Calculated properties

Pd on Zn's site in wurtzite ZnO (space group P63mc) (charge -1, spin 1/2, about Cs symmetry, nucleus: Zn with 4 O at 1.97 to 1.98 Å, 5.05 Å from the atom with the most spin) was studied in DD-PBE0 on HSE06 geometries (remark: the isotropic part lacks core polarization), where its isotropic part of the zinc-67 hyperfine coupling equals 3.16 MHz and its ⁶⁷Zn dipolar hyperfine coupling T (A∥ = a_iso + 2T) equals 0.28 MHz. W on Hf's site next to interstitial O in monoclinic HfO2 (space group P21/c) (charge +1, spin 1/2, about C1 symmetry, nucleus: O with 3 Hf at 2.05 to 2.11 Å, 4.35 Å from the atom with the most spin) was studied in HSE (remark: this charge is never the stable one), where its ¹⁷O principal hyperfine coupling constant (smallest in magnitude) equals -2.24 MHz, its oxygen-17 hyperfine interaction tensor eigenvalue with the middle absolute value equals -2.35 MHz, its largest-magnitude principal value of the ¹⁷O hyperfine tensor equals -11.0 MHz and its core correction A_1c to the ¹⁷O Fermi-contact hyperfine coupling equals 2.25 MHz. the reaction Si2Cl6* → SiCl2SiCl3* + Cl* on Si-terminated IrSi(011) (axes b < a < c) precovered with 3.8 PF3 per nm² (slab cell with a surface area of 1.57 nm²) was studied in optB88-vdW//rev-vdW-DF2 (remark: the same calculation in rev-vdW-DF2 missed its lab check on clean surfaces' barriers; the saddle has no imaginary mode on a rigid slab; the saddle is mainly another motion than the bond's breaking), where its barrier height from the adsorbed reactant to the transition state equals 1.35 eV, its E_TS relative to the gas-phase reactant equals 0.59 eV and its ΔE_TS relative to the clean surface (gas-phase reference for both) equals 0.60 eV. Within rev-vdW-DF2, atomic O adsorbed on Al-terminated γ-TiAl(110) precovered with 13.9 N per nm² (1.37 nm² cell) (remark: this method missed its lab check on clean surfaces; the surface itself rearranges; the layer rearranges into a lower form than its reference; an adsorbed state may be short-lived; the layer has a lower arrangement that the search missed; may include a further rebuilding of the surface) is found to have a formation energy relative to H2O(g) and H2(g) of -2.74 eV and a change in adsorbate binding energy from the clean surface (positive = weakened, negative = strengthened) of -0.67 eV. the elementary step RuH2(PF3)4* → RuH(PF3)4* + H* on the H-precovered (13.6 per nm²) Al-terminated RuAl(100) surface (slab cell with a surface area of 1.61 nm²) was studied in r2SCAN+rVV10//rev-vdW-DF2 (remark: the same calculation in rev-vdW-DF2 missed its lab check on clean surfaces' barriers; an adsorbed state may be short-lived; it may split as it lands; only an estimate, as no saddle converged), where its barrier height from the adsorbed reactant to the transition state equals 0.32 eV. An ordered monolayer of the phosphonic acid C4H11O3P (R-PO(OH)2 → RPO3* + H2, R = butyl) on clean Au(111) single-crystal surface (coverage 3.43 molecules nm⁻², 1 per surface cell) was studied in rev-vdW-DF2 (remark: this kind of calculation missed its lab check; such tilts were far too large; without the herringbone reconstruction), where its tilt angle of the tails relative to the surface normal equals 86 degrees. Within r²SCAN, Sn migration by the vacancy mechanism in ScAl (space group Pm-3m) (on Al's site, paired with a vacancy of Al, rich limits set by the pure elements or spontaneous vacancies, ignoring other compounds) (remark: this method missed its lab check; the whole cell distorts, so it may depend on the cell's size; an upper bound; diffusion in real samples may be far faster) is found to have a Sc-rich activation energy for diffusion via equilibrium vacancies of 2.95 eV and an Al-rich activation energy for diffusion via equilibrium vacancies of 3.93 eV. Within HSE, C on As's site next to Ga on As's site in zinc-blende GaAs (space group F-43m) (charge 0, spin 1/2, about Cs symmetry, nucleus: Ga with 1 Ga at 2.38 Å and 3 As at 2.45 to 2.47 Å, 2.38 Å from the atom with the most spin) (remark: probably depends on the cell's size; rough, as it's sensitive to the k-mesh; the isotropic part lacks core polarization) is found to have a smallest-magnitude principal value of the ⁶⁹Ga hyperfine tensor of -71.3 MHz, a middle principal value of A(⁶⁹Ga) by magnitude of -71.9 MHz and a principal value of A(⁶⁹Ga) with the greatest magnitude of -76.0 MHz. the F-decorated V_As near the interface between Al2O3 and cation-terminated In0.5Ga0.5As(001) (7.9 Å below interface 1 on the In0.5Ga0.5As side, top Al2O3/cation-terminated In0.5Ga0.5As(001) interface) was studied in HSE (remark: one site in one model; this method missed its lab check), where its E_t − E_v (+2/0), In0.5Ga0.5As equals 0.28 eV. Within r2SCAN+rVV10 with HSE06 band edges + a hydrogenic model with r2SCAN's band mass, bromine incorporated on the sulfur sublattice in wurtzite CdS (space group P63mc, no. 186) (under the most favourable growth conditions for the dopant, Δμ_Br = -1.57 eV and Δμ_S = -1.57 eV relative to the elemental phases) (remark: not checked against measurements) is found to have an E_form at the VBM (q = 0) of 0.79 eV. Within r2SCAN+rVV10, a reconstructed hydroxylated tetragonal SrTiO3(001), SrO-terminated, with OH bridging two Sr and lattice OH, after replacing 1.7 OH per nm² by Br (1.21 nm² slab cell) is found to have a shift of the vacuum level from the unmodified surface, relative to the potential deep in the slab of 1.61 eV. Within r2SCAN with a full core hole, an O atom (neighbours Zn at 1.98 Å (which has 4 O), In at 2.15 Å (4 O), In at 2.20 Å (5 O), In at 2.42 Å (6 O)) in low-density amorphous structure of InGaZnO4 at 5.24 grams per cubic centimetre (defect-free quenched model 5 in its rearranged, lower-energy state, convolved with a 1 eV broadening function, energy axis calibrated on the observed ZnO peak) (remark: such values missed their lab check; a learned potential made the glass) is found to have an O K-edge onset energy (σ = 0.25 Mb) of 531.27 eV, an O K-edge absorption centroid position in the 528–548 eV window of 538.26 eV, an O K-edge XANES peak energy (peak 1 of 3) of 532.6 eV, an E_peak (O K-edge XAS, 2nd of 3 peaks) of 537.0 eV and an E_peak (O K-edge absorption, peak 3 of 3) of 543.9 eV. HCHO adsorbed on Ru(0001) precovered with p-cymene at 0.6 molecules per nm² (1.59 nm² cell, cymene: p-cymene) was studied in optB88-vdW//rev-vdW-DF2 (remark: the same calculation in rev-vdW-DF2 missed its lab check on clean surfaces), where its adsorption energy, with more negative values meaning stronger binding equals -1.44 eV. Technetium incorporated on the magnesium sublattice in Mg1 O1 (charge 0, spin 1/2, about D4h symmetry, nucleus: Mg with 6 O at 2.09 to 2.12 Å, 2.99 Å from the atom with the most spin, mean of 4 alike) was studied in PBEsol on HSE06 geometries (remark: the isotropic part lacks core polarization), where its isotropic hyperfine constant a(²⁵Mg) equals -0.97 MHz and its b(²⁵Mg) = (A∥ − a)/2 equals -0.17 MHz. Within TASK on r2SCAN geometries, Ge-doped BAs (F-43m, 6.25% of B sites substituted, 2.3×10²¹ cm⁻³) (neutral dopants in a periodic supercell, undoped r2SCAN lattice parameters, without SOC) (remark: not checked against measurements; the Fermi level is uncertain) is found to have an E_F − E_CBM of 0.462 eV. a Si dangling bond (backed by three O) with Sb in place of the Si near the interface of SiO2 on Si0.75Ge0.25(001) strained to Si (3.6 Å into the amorphous SiO2 from interface 2) was studied in HISS (remark: one site in one model; not checked against measurements), where its passivation reaction energy (negative if exothermic) exchanging atoms with rhombohedral Sb and Si (Fermi level at mid-gap of Si0.75Ge0.25) equals 1.64 eV. Within HISS, the hafnium–vacancy complex (Hf_Al–v_N) in Al1 N1 (spin-polarized, total moment 1 μB at charge state +3 and 0 μB at charge state +2) (remark: the pair isn't bound at some charges) is found to have a generalized coordinate change ΔQ, charge states +3/+2 of 3.05 amu^½ Å and a largest atom displacement on changing charge state, +3/+2 of 0.48 Å. Mg_Si at the perfect screw dislocation in Si (space group Fd-3m, no. 227) (Burgers vector 1/2⟨110⟩, line along ⟨110⟩, core structure: glide set, reconstructed with a double period, one defect per 15.4 Å of line) was studied in HSE06 on r2SCAN geometries (remark: the same calculation in r2SCAN missed its lab check), where its dislocation binding energy for a Fermi level 0.22 eV above the valence band maximum, positive if attractive equals 1.50 eV and its dislocation binding energy for a Fermi level 0.95 eV above the valence band maximum, positive if attractive equals 1.04 eV. Within r²SCAN, interfacial Ti at coincident Ru(0001)/low-quartz SiO2(0001) (O-terminated) (interfacial solute density of one atom per 0.82 nm², 13:4 surface cells in coincidence at 13.9°, SiO2 side strained by -0.9% and -0.9%) (remark: not checked against measurements; an idealized interface, with no sites tried inside the SiO2) is found to have a solute segregation energy to the lowest-energy site from a substitutional site in bulk Ru (negative if bound) of -3.42 eV. Within harmonic transition-state theory on r2SCAN+rVV10//rev-vdW-DF2, HCOOH(ads) → COOH(ads) + H(ads) on acetylacetonate-covered Rh(111) (1.3 ligands/nm²) (1.57 nm² cell, acac: acetylacetonate) (remark: the same calculation in rev-vdW-DF2 missed its lab check on clean surfaces' barriers; any barrier to entering the layer is left out; the slab's lower magnetic state isn't used) is found to have a log10 of the reactive sticking probability at 300 °C, assuming no blocking by the layer of 0.0. one Cu adatom at the A step of Pd(111), the step with a square microfacet was studied in transition-state theory on RPBE with PBEsol's prefactor (remark: the same calculation in r2SCAN+rVV10 missed its lab check on barriers; the slab's magnetism may be an artefact), where its terrace site-to-site jump frequency per path at 25 °C equals 3.6e+10 s⁻¹ and its terrace site-to-site jump frequency per path at 100 °C equals 8.4e+10 s⁻¹. the gas-phase electron-impact dissociative ionization Fe(CO)5 + e⁻ → CO⁺ + Fe(CO)4 + 2e⁻ was studied in CCSD(T)//ωB97X-D3(BJ) (remark: some of this molecule's thresholds have a large triples correction; a ground state's spin is unsure), where its thermochemical threshold at 0 K equals 15.86 eV. Within GGA-PBEsol, the band of the bend of OH bonded to Si (mixed with the Si-O stretch of OH bonded to Si; motion of the slab's own bonds; 3 modes per cell) at the reacting site after the step Ga-O-H* + HfCl4 → Ga-O-HfCl3* + HCl (earlier: GaMe3 binds at O-H and loses Me as CH4, then H2O replaces the grafted group's Me with OH, releasing CH4 (twice)) on (101)-oriented alpha-cristobalite SiO2 with 4.9 Q3 Si-OH surface sites per nm² (1.6 nm² per periodic cell) (remark: such values missed their lab check in r2SCAN+rVV10; another conformer than in r2SCAN+rVV10; the product may have lower forms) is found to have a mean harmonic wavenumber weighted by IR intensity of 885 cm^-1. Within r2SCAN+rVV10, the reaction Si2H6(g) + H* → Si2H5* + H2(g) (exchange with a surface group; the molecule's Si atom gives one of its own H atoms to the leaving group, and takes the surface's) at a surface Sn atom next to Ge on hydrogen-covered germanium (001) 2×1 surface (in-plane supercell area 2.56 nm²) is found to have a new Si-Sn bond length in the product of 2.58 Å and a new Si-H bond length in the product of 1.49 Å. Strontium incorporated on the yttrium sublattice in Y3Al5O12 garnet was studied in HSE (remark: a further charge may be stable; not checked against measurements), where its minimum stable charge state equals -1 e. Within r2SCAN on HSE06 geometries, Os on Ge's site in rutile GeO2 (space group P42/mnm) (charge +1, spin 3/2, about D2h symmetry, nucleus: Ge with 6 O at 1.87 to 1.95 Å, 3.48 Å from the atom with the most spin, mean of 4 alike) (remark: the ground state is unsure) is found to have a ⁷³Ge quadrupolar coupling constant of 18.1 MHz and a site spin magnetisation (Voronoi-cell integration) of 0.004 electrons. Within r2SCAN ΔSCF on r2SCAN+rVV10 geometries, a C atom (in C2H5S; bonded to 2 H, C and S) of reacted EtSH (split into C2H5S (on Zr) and H (on O)) on pristine monoclinic ZrO2(001) (surface coverage 0.93 nm⁻²) (remark: not checked against measurements; the surface is metastable, as it has a lower form; other products may be lower) is found to have a CLS of C 1s relative to C bonded to 2 H, C and S in ethanethiol vapour of -1.24 eV, an initial-state part of the C 1s shift (relative to C bonded to 2 H, C and S in gaseous EtSH) of 0.34 eV and a final-state (screening) part of the C 1s shift (relative to C bonded to 2 H, C and S in gaseous EtSH) of -1.58 eV. Within r²SCAN, an O atom (bonded to 2 In and 2 Zn; 3.92 Å from the defect) at interstitial H (charge -1; as H on metal; nearest metals Zn at 1.7 Å, In at 1.9 Å, Zn at 2.2 Å, Zn at 3.3 Å and In at 3.5 Å) in amorphous mixed oxide of indium, gallium and zinc in the atomic proportions 5:1:6 (remark: not checked against measurements; a learned potential made the glass; usually not the lowest form at this charge; without the cell's charged background, about 0.2 eV higher per unit of positive charge; with the core hole its sign may differ) is found to have an initial-state contribution to the O 1s binding energy shift from the average over O atoms in the defect-free film of -0.01 eV and an initial-state ΔBE(O 1s) vs. the same atom without the defect of -0.05 eV. A Zn atom (bonded to 3 O at 1.89 to 1.92 Å) in amorphous oxide of In and Zn in the atomic ratio 1:5 (non-defective cell, melt-quench realization 3) was studied in LAK on r2SCAN geometries (remark: such values missed their lab check; a learned potential made the glass), where its ⁶⁷Zn C_Q equals 54.2 MHz. Within RPBE on rescaled PBEsol geometries, the Ga impurity on the (111) surface of Cu (space group Fm-3m, no. 225) (stepped (557) surface, unreconstructed, close-packed {100}-faceted steps, 12.4 Å terraces, Ga spacing 7.6 Å along the step, referenced to substitutional Ga on a mid-terrace top-layer Cu site) (remark: not checked against measurements; sensitive to the k-mesh) is found to have a site energy of the solute embedded in the step edge in place of one copper atom of -0.02 eV, a site energy for substitution of a top-layer Cu atom at the foot of the step of 0.14 eV, an energy of the adatom site at the step, with the extra Cu atom at its bulk chemical potential of 0.16 eV and a site energy as a terrace adatom (extra Cu atom referenced to the bulk) of 0.68 eV. Within RPBE at r2SCAN's lattice, the cadmium–oxygen complex (Cd_Ga–O_P) in Ga1 P1 (charge state -2, Cs symmetry) is found to have a mean O–Ga distance over 2 neighbors of the defect O atom in a 64-site cell with one k-point of 1.911 Å. The niobium–phosphorus complex (Nb_W–P_Se) in 2H-WSe2 (2H polytype, at the measured lattice, charge 0, Cs symmetry, local vibrational mode: the 3rd highest of 3, mainly a stretch of W-P) was studied in HSE, where its harmonic frequency equals 364 cm^-1.